At the GGA-PBEsol level, the solute Ru on the (111) surface of Ir (Fm-3m) (unreconstructed, with the B step (close-packed, with a triangular microfacet), on the vicinal (332) surface with terraces 12.5 Å wide, one Ru per 8.1 Å of step) (remark: the same calculation in r2SCAN+rVV10 missed its lab check) shows a step binding energy (most stable step site vs. most stable terrace site, positive if the step is favored) of 0.13 eV, a shift in step-edge energy per unit length for terrace-to-step transfer of ruthenium of -15 meV/Å, a base-10 logarithm of the occupation of the most favourable step site relative to the most favourable terrace site (dilute Boltzmann approximation, 25 °C) of 2.1, a base-10 logarithm of the occupation of the most favourable step site relative to the most favourable terrace site (dilute Boltzmann approximation, 200 °C) of 1.3 and a base-10 logarithm of the occupation of the most favourable step site relative to the most favourable terrace site (dilute Boltzmann approximation, 400 °C) of 0.9. At the RPBE on rescaled PBEsol geometries level, atomic phosphorus adsorbed on the (110) surface of Mo (Im-3m) (unreconstructed, with the step along [1-11], on the vicinal (5 4 -1) surface with terraces 11.5 Å wide, one P per 8.1 Å of step) (remark: the same calculation in r2SCAN+rVV10 missed its lab check) shows a step binding energy (most stable step site vs. most stable terrace site, positive if the step is favored) of 0.25 eV, a shift in step-edge energy per unit length for terrace-to-step transfer of phosphorus of -30 meV/Å, a base-10 logarithm of the occupation of the most favourable step site relative to the most favourable terrace site (dilute Boltzmann approximation, 25 °C) of 4.2, a base-10 logarithm of the occupation of the most favourable step site relative to the most favourable terrace site (dilute Boltzmann approximation, 200 °C) of 2.6 and a base-10 logarithm of the occupation of the most favourable step site relative to the most favourable terrace site (dilute Boltzmann approximation, 400 °C) of 1.8. According to GGA-PBEsol, a foreign Sb atom on the (111) crystal face of Cu (Fm-3m) (unreconstructed, with the B step (close-packed, with a triangular microfacet), on the vicinal (332) surface with terraces 11.7 Å wide, one Sb per 7.6 Å of step) (remark: the same calculation in r2SCAN+rVV10 missed its lab check; sensitive to the k-mesh) has a step binding energy (most stable step site vs. most stable terrace site, positive if the step is favored) of 0.42 eV, a shift in step-edge energy per unit length for terrace-to-step transfer of antimony of -56 meV/Å, a base-10 logarithm of the occupation of the most favourable step site relative to the most favourable terrace site (dilute Boltzmann approximation, 25 °C) of 7.2, a base-10 logarithm of the occupation of the most favourable step site relative to the most favourable terrace site (dilute Boltzmann approximation, 200 °C) of 4.5 and a base-10 logarithm of the occupation of the most favourable step site relative to the most favourable terrace site (dilute Boltzmann approximation, 400 °C) of 3.2. At the RPBE on rescaled PBEsol geometries level, adsorbed atomic N on the (111) surface of Rh (Fm-3m) (unreconstructed, with the B step (close-packed, with a triangular microfacet), on the vicinal (332) surface with terraces 12.3 Å wide, one N per 8.0 Å of step) (remark: the same calculation in r2SCAN+rVV10 missed its lab check; a single point with large forces left, so relaxing it would change the energy) shows a step binding energy (most stable step site vs. most stable terrace site, positive if the step is favored) of -0.06 eV, a shift in step-edge energy per unit length for terrace-to-step transfer of nitrogen of 7 meV/Å, a base-10 logarithm of the occupation of the most favourable step site relative to the most favourable terrace site (dilute Boltzmann approximation, 25 °C) of -1.0, a base-10 logarithm of the occupation of the most favourable step site relative to the most favourable terrace site (dilute Boltzmann approximation, 200 °C) of -0.6 and a base-10 logarithm of the occupation of the most favourable step site relative to the most favourable terrace site (dilute Boltzmann approximation, 400 °C) of -0.4.